C [Fd-3m], vacancy of C, charge +1, spin 1/2, about C2v symmetry, nucleus: C with 3 C at 1.49 Å, 2.72 Å from the atom with the most spin, mean of 2 alike by PBEsol on HSE06 geometries → isotropic ¹³C hyperfine coupling a -4.61 MHz, axial ¹³C hyperfine coupling b (A∥ = a + 2b) -3.52 MHz, net spin on the atom (in its Voronoi cell) -0.031 electrons
4H-silicon carbide, Ti interstitial (Ti<sub>i</sub>), 4H polytype, charge 0, spin 1, about Cs symmetry, nucleus: C with 4 Si at 1.80 to 1.97 Å and 1 Ti at 2.14 Å, 2.14 Å from the atom with the most spin, mean of 2 alike by DD-PBE0 on HSE06 geometries (remark: the ground state is unsure) → isotropic ¹³C hyperfine coupling a -0.09 MHz, axial ¹³C hyperfine coupling b (A∥ = a + 2b) 2.35 MHz, net spin on the atom (in its Voronoi cell) 0.083 electrons